1. clean (0001) surface of AlN with aluminum adatoms in a 2×2 pattern, reaction B(C2H5)3(g) → B(C2H5)2* + C2H5* (dissociative adsorption; B(C2H5)2 goes to the Al adatom and C2H5 to the Al rest atom) at an adatom and the nearest rest atom (bare Al and bare Al), periodic cell with a 1.00 nm² cross section: r²SCAN+rVV10 saddle-point distance R(B···Al) of the bond formed in the reaction 2.18 Å, saddle-point distance R(C···Al) of the bond formed in the reaction 2.09 Å, TS bond length of the scissile B-C bond 2.06 Å, lower bound on the imaginary frequency of the transition state 458 cm-1
2. the aqueous cleavage of the Ge-Ge bond of GeH2(GeH3)-GeH3 (a cluster model of germanium) by F⁻, 6 further explicit waters, etchant at 1 mol/L, an alternative to the lowest path found, direct path with no adduct: ωB97M-V/C-PCM//B3LYP-D4 (remark: this method missed its lab check; rough, as a constrained structure stands in for a saddle; ωB97M-V's barriers for Ge and SiGe are far above those from measured etch rates) ΔG‡ at 25 °C (maximum rise in G from the reactants or any prior minimum) 146.7 kJ mol⁻¹
3. hafnium nitride (space group Fm-3m, cubic), freestanding 1.8 nm thick membrane with (100) surface orientation, made, 8-layer slab at 300 K, current in the [011] direction: RPBE on rescaled r²SCAN geometries (remark: not checked against measurements) ballistic conductance normalised to width 22.4 G₀/nm, ballistic Landauer conductance per cross-sectional area G/A 0.951 ×10¹⁵ S/m², ratio of ballistic conductance per cross-sectional area to that of the bulk 0.841, electrical conductivity normalized to the bulk value for the same constant relaxation time 0.753
4. gallium zinc oxide (amorphous, 5 Ga per 1 Zn), O atom (neighbours Ga at 1.83 Å (which has 5 O), Ga at 1.90 Å (4 O), Zn at 1.99 Å (4 O); 1.79 Å from the defect) at an O vacancy with one H 3.9 Å away (charge -1; as H on metal; the missing O was bonded to 2 Ga and 2 Zn; the metals nearest to the vacant site are Ga at 1.4 Å, Ga at 1.7 Å, Ga at 2.1 Å, Ga at 3.0 Å and Ga at 3.6 Å): HSE06 on r²SCAN geometries (remark: such values missed their lab check; a learned potential made the glass; metals trap two of the electrons) ¹⁷O C_Q 4.93 MHz, η_Q 0.36
5. single O adatom on the Ir(100) surface: transition-state theory on RPBE with r²SCAN+rVV10's prefactor (remark: the same calculation in r2SCAN+rVV10 missed its lab check on barriers) jump rate per path along the easiest diffusion direction at 25 °C 1.7e+06 s⁻¹, jump rate per path along the easiest diffusion direction at 100 °C 3.7e+07 s⁻¹, jump rate per path along the easiest diffusion direction at 250 °C 1.3e+09 s⁻¹, jump rate per path along the easiest diffusion direction at 400 °C 9.4e+09 s⁻¹
6. gas-phase dissociative ionization e⁻ + Hf(OMe)4(PMe3) → Hf(OMe)4 + PMe3⁺ + 2 e⁻: PBE0-D3(BJ)//ωB97X-D3(BJ) (remark: not checked against measurements) 0 K thermochemical threshold energy 8.10 eV
7. Ti (space group P63/mmc), Ca on Ti's site at the top of the slip by 1/3[-12-10] on (10-10): r²SCAN (remark: this method probably overstates the magnetism) nearest-neighbor distance of Ca on the site nearest the fault plane 2.80 Å, shortest interatomic distance to Ca at a site far from the fault 2.984 Å
8. amorphous In₂O₃, In atom (bonded to 5 O; 2.69 Å from the defect) at interstitial H (charge -1; as a hydroxyl; nearest metals In at 2.3 Å, In at 2.7 Å, In at 2.7 Å, In at 2.8 Å and In at 3.1 Å): r²SCAN (remark: not checked against measurements; a learned potential made the glass; it may ionize in a larger cell; metals trap two of the electrons, and in HSE06 such forms are almost never as stable as charge +1; includes a lasting rearrangement of the glass; without the cell's charged background, about 0.2 eV higher per unit of positive charge; with the core hole its sign may differ) ΔE_B(In 1s, initial state) with respect to the pristine-film In average 0.03 eV, initial-state ΔBE(In 1s) vs. the same atom without the defect 0.46 eV
9. gallium-doped Hf₀.₅Zr₀.₅O₂ in the polar Pca2_1 phase, Ga on 12.5% of cation sites with compensating V_O on 3.12% of O sites, film constrained in plane to the (001) net of the polar phase, biaxially strained by +2%, own lowest-energy orientation, alloy modeled by one Hf₁₄Zr₁₄Ga₄O₆₂ SQS: r²SCAN+rVV10 (remark: not checked against measurements; the polar phase is strongly distorted) ΔE relative to the polar Pca2_1 film -14.9 meV per formula unit
10. amorphous Al₂O₃ surface with OH at an areal density of 7.2 nm⁻², Ta atom (bonded to 4 N, and to O of the surface) of intact adsorbed Ta(NtBu)(NEt2)3, surface concentration Γ = 0.45 nm⁻²: PBEsol ΔSCF on r²SCAN+rVV10 geometries (remark: its lab check passed, but had no case like this; one small patch, and a learned potential made the glass; the surface is metastable, as it has a lower form; its calibration, in a metal, may not carry over; at best metastable, as a reacted form is lower; less sure for a transition metal in a compound) Ta 4f7/2 binding energy (referenced to the vacuum level of the adsorbate-free surface, calibrated to one measured line) 28.30 eV
11. Mg3CdTe4 (space group P-43m), interstitial Pt, an ordered alloy: HSE06 (remark: a lower state may be missing; spin-orbit coupling matters here, and is left out; less sure for a partly filled d or f shell; the host's gap may be too narrow; this method missed its lab check) (0/+1) donor level above the valence band 0.64 eV, (0/+1) donor level below the conduction band 2.11 eV
12. O-precovered Ru(0001) (0.25 ML, hcp sites, 2×2), Hf atom (bonded to 4 O, and to O of the surface) of intact adsorbed Hf(OtBu)4, surface concentration Γ = 0.57 nm⁻²: r²SCAN on r²SCAN+rVV10 geometries (remark: a bond of the surface opens) Hf Bader charge (ground state) 2.54 e, q_Bader(Hf) with the core hole (hole charge included) 2.53 e, adsorbate's uptake of Bader electrons in response to core ionisation (overstates the charge transfer) 0.73
13. sinoite (disilicon dinitride oxide), N_O-N_O pair, charge +1, spin 1/2, about Cs symmetry, nucleus: Si with 4 N at 1.69 to 1.84 Å, 2.7 Å from the atom with the most spin, mean of 2 alike: HSE06 (remark: the isotropic part lacks core polarization) isotropic ²⁹Si hyperfine parameter A_iso 12.7 MHz, anisotropic ²⁹Si hyperfine constant b (A∥ = a + 2b) -0.86 MHz
14. TiN(111), with a full layer of F in the places of the next N, recoil ejection of F from the surface, F knocked outward at 0° to the surface normal, starting 0.02 Å below the highest atom, 3 F-Ti bonds to the substrate, 0.93 nm² supercell at 0 K: r²SCAN molecular dynamics (remark: not checked against measurements) minimum recoil energy for ejection 6.92 eV, recoil-threshold to frozen-atom-removal energy ratio 1.08
15. tantalum nitride (space group P-6m2, hexagonal), Ar diffusing interstitially, at rest Ar takes a site of N and pushes that atom out, fastest direction [001], 1 bar Ar, dilute limit, no compound formation: RPBE + harmonic transition-state theory on rescaled r²SCAN geometries and vibrations (remark: not checked against measurements; the small cell strains the interstitial, raising its energy; a lower, broken-up form of the interstitial isn't counted; the small cell strains the saddle, raising its energy; a lower path may have been missed; reaching this path from the most stable site may cost more) log₁₀[Φ/(atoms m⁻¹ s⁻¹)] at 100 °C -245.6, log₁₀[Φ/(atoms m⁻¹ s⁻¹)] at 400 °C -129.4, log₁₀[Φ/(atoms m⁻¹ s⁻¹)] at 800 °C -75.6
16. outward O diffusion at the (0001) surface of ferromagnetic Co, 4.2 O/nm² adlayer (2/cell), weakest-bound atom, 2.15–4.3 Å deep → subsurface ≤ 2.15 Å deep, most stable site of each range, rest on the surface: BEEF-vdW on rescaled rev-vdW-DF2 geometries (remark: not checked against measurements; a lower route may have been missed) zero-point-exclusive overall barrier height 1.37 eV
17. clean (10-10) face of GaN, reaction PH3(g) → PH2* + H* (dissociative adsorption; PH2 goes to the Ga atom and H to the N atom) at two top atoms that face each other across a trough (bare Ga and bare N), 1.32 nm² slab cell: rev-vdW-DF2//r²SCAN+rVV10 (remark: not checked against measurements) binding energy before reaction (negative if bound) -0.92 eV, E_rxn (product vs. separated reactants) -1.71 eV
18. interstitial H near the interface of amorphous SiO2 on β-Ga2O3(-201), 5.9 Å into the amorphous SiO2 from interface 2, bonded to 1 O at charge +1, bonded to 1 Si at charge -1: HISS (remark: one site in one model; one charge is only metastable; its depth differs with its charge; the same calculation in HSE06 missed its lab check) ε(+1/0) above the β-Ga₂O₃ valence band maximum 5.74 eV
19. gallium zinc oxide (amorphous, 2 Ga per 1 Zn), Ga atom (bonded to 4 O; to 5 O without the defect; 3.65 Å from the defect) at interstitial H (charge -1; as H on metal; nearest metals Ga at 1.6 Å, Ga at 2.7 Å, Zn at 3.0 Å, Zn at 3.0 Å and Ga at 3.1 Å): r²SCAN (remark: such values missed their lab check; a learned potential made the glass; usually not the lowest form at this charge) gallium-71 quadrupolar coupling C_Q -8.9 MHz, η_Q 0.24
20. fluorinated rutile TiO2(110), with 5.2 terminal F and 5.2 bridging F per nm², etch step *TiF + *O + HF(g) + H2O(g) → *TiF-F + *O-H + H2O(g) (HF splitting its H-F bond over TiF and O, with H2O as the proton's relay), 1.15 nm² cell: HSE06-D3(BJ)//r²SCAN+rVV10 (remark: not checked against measurements; a better way to the gas may need less; a higher saddle may lie on the way; sensitive to the slab's thickness; the saddle covers only a later part of the step; the surface is metastable, as it has a lower form) overall activation energy with desorption included, taken as the largest climb from any state to a later one 1.65 eV
21. freestanding 1L h-BN, one impact of a neutral 25 eV Cl atom, normally incident, impact parameters 0.71 Å (B, at the top) and 0.73 Å (N, at the top), 0 K, depth zero at the highest host atom, positive inward, negative outward: r²SCAN molecular dynamics (remark: one trajectory, not a mean) total kinetic energy of the slab atoms after 323.4 fs 10.61 eV, total kinetic energy of the slab atoms after 364.9 fs 9.33 eV
22. RhO on the (100) surface of rhodium: r²SCAN+rVV10//rev-vdW-DF2 (remark: the same calculation in rev-vdW-DF2 missed its lab check) E_form (ref. Rh(s), H₂O(g), H₂(g)) 1.14 eV
23. amorphous multicomponent oxide with In, Ga and Zn cations in a mole ratio of 3:2:1, O atom (bonded to 3 In; to 4 In without the defect; 3.61 Å from the defect) at interstitial H (charge -1; as a hydroxyl; nearest metals In at 2.5 Å, In at 2.6 Å, Ga at 2.6 Å, In at 2.6 Å and In at 2.8 Å): LAK on r²SCAN geometries (remark: such values missed their lab check; a learned potential made the glass; it may ionize in a larger cell; metals trap two of the electrons, and in HSE06 such forms are almost never as stable as charge +1) ¹⁷O C_Q 3.44 MHz
24. Zn_Hf point defect close to the interface of amorphous HfO₂ on amorphous InGaZn₄O₇, 1.1 Å from interface 2 into the amorphous HfO₂ layer, 6 O neighbours, Fermi level at the valence-band maximum of amorphous InGaZn₄O₇, elemental references hcp Zn and hcp Hf: r²SCAN (remark: one site in one model; not checked against measurements) E^f (q = 0) 8.93 eV, E^f (q = -1) 9.32 eV
25. rhombohedral LaAlO3 (space group R-3c), interstitial Cu: r²SCAN with HSE06 band edges (remark: a lower state may be missing; less sure for a partly filled d or f shell; r2SCAN misplaces the host's 4f levels; may be too deep; the host's gap may be too narrow; only probably shallow) (0/+1) donor level above the valence band 5.16 eV, (0/+1) donor level below the conduction band 0.16 eV
26. MgZnO2 (Pmc21) with Sb on 6.25% of the Mg sites (1.3×10²¹ cm⁻³), ordered alloy, periodic array of neutral dopants, at the undoped r2SCAN lattice, site symmetry m, no spin-orbit coupling: HSE06 on r²SCAN geometries (remark: not checked against measurements; another form is close in energy, and other methods may prefer it; the valence band edge is ill-defined) average energy of the Sb p-derived conduction-band level, referenced to the valence band maximum 5.24 eV, bottom of the Sb p level in the conduction band (above the valence band edge) 5.10 eV, upper bound of the Sb p resonance in the conduction band above the VBM 5.27 eV, electron occupancy of the resonant Sb p level in the conduction band 0.0 %, share on Sb of the Sb p level in the conduction band 38 %
27. freestanding (001)-oriented HfO₂ thin film 6 cation layers thick, cut from the ferroelectric orthorhombic Pca2_1 phase, polar c axis, 1 O replaced by 2 F apiece on each surface per 26 Å² cell, faces labeled by the as-cut polarization: r²SCAN on r²SCAN+rVV10 geometries (remark: not checked against measurements; the film left that phase as it relaxed, and what it became depends on the search; rough, as the bare film leaves this phase) ΔE_rxn per O exchanged for 2 F (clean-slab reference, HF consumed, H₂O formed, negative if favored) -2.861 eV
28. zircon (ZrSiO₄), Vac_O-P_Si pair, charge 0, spin 1/2, about Cs symmetry, nucleus: Zr with 7 O at 2.15 to 2.29 Å, with the most spin: HSE06 (remark: not checked against measurements) ⁹¹Zr quadrupole coupling constant C_Q 14.8 MHz, quadrupolar asymmetry parameter η_Q 0.81
29. the gas-phase dissociation Hf(NMe2)3(NSi2H6) → Hf(NMe2)2(NSi2H6) + NMe2: PBE0-D3(BJ)//ωB97X-D3(BJ) (remark: not checked against measurements) BDE(0 K) 3.99 eV
30. aqueous cleavage of the Ge-O bond of Ge(OH)3-OSiH3 (a cluster model of SiGe's oxide) by oxalic acid, 1 M etchant, 3 more waters treated explicitly, associative channel: LC-ωPBE-D3(BJ)/SMD//B3LYP-D4 (remark: this method missed its lab check) relative Gibbs energy of the pre-reactive complex (25 °C, separated reactants as zero) 28.0 kJ mol⁻¹, free energy of the Ge–O bond-forming transition state TS1 relative to the isolated reactants at 25 °C 49.0 kJ mol⁻¹, G_rel of the 1st intermediate (adduct, T = 25 °C, referenced to separated reactants) 44.4 kJ mol⁻¹, relative Gibbs energy of TS2 (hydrogen transfer, 25 °C, separated reactants as zero) 46.4 kJ mol⁻¹, Gibbs energy ΔG of the 2nd intermediate (addition complex) relative to the infinitely separated reactants at 25 °C 18.3 kJ mol⁻¹, free-energy change from the separated reactants to the third transition state at 25 °C (formation of the Ge-O bond and transfer of 3 H) 54.8 kJ mol⁻¹
31. amorphous multicomponent oxide with In, Ga and Zn cations in a mole ratio of 1:1:2, O atom (bonded to 1 In, 1 Ga and 1 Zn; 3.13 Å from the defect) at an O vacancy (charge 0; the missing O was bonded to 1 In and 2 Zn; nearest metals Zn at 1.6 Å, Zn at 1.6 Å, In at 2.1 Å, Zn at 2.8 Å and In at 3.0 Å): r²SCAN (remark: not checked against measurements; a learned potential made the glass; with the core hole its sign may differ) ΔE_B(O 1s, initial state) with respect to the pristine-film O average -0.48 eV, initial-state ΔBE(O 1s) vs. the same atom without the defect 0.04 eV
32. indium gallium zinc oxide (space group R3m, rhombohedral), point defect Ce_Ga, modeled as ordered, q = +1 defects at 1E20/cm³, no phonon scattering by electrons or holes: PBEsol (partly with r²SCAN force constants) + T-matrix and Boltzmann transport (remark: the same calculation in r2SCAN missed its lab check on dopants that give free carriers; the defect's scattering is probably a little low; the real, disordered material conducts heat much less well) mean phonon-defect scattering rate at 0.5 THz (force-constant perturbation only) 0.012 ns⁻¹, mean phonon-defect scattering rate at 1 THz (force-constant perturbation only) 0.20 ns⁻¹, mean phonon-defect scattering rate at 1.5 THz (force-constant perturbation only) 1.2 ns⁻¹, mean phonon-defect scattering rate at 2 THz (force-constant perturbation only) 12 ns⁻¹, mean phonon-defect scattering rate at 3 THz (force-constant perturbation only) 59 ns⁻¹, mean phonon-defect scattering rate at 4 THz (force-constant perturbation only) 48 ns⁻¹